amorphous SiO2 film surface with an areal OH density of 4.1/nm², tricarbonyl(1,3-cyclohexadiene)ruthenium adsorbed on a full inhibitor layer of (dimethylamino)trimethylsilane (bound by SiMe3(NMe2) + H* → SiC3H9* + C2H7N; 2.8 per nm²), supercell area of 1.45 nm²; ωB97M-V//r2SCAN+rVV10 (remark: not checked against measurements; one patch of a glass that a learned potential made; the slab has a lower form); adsorption energy of the intact molecule, negative when bound -0.64 eV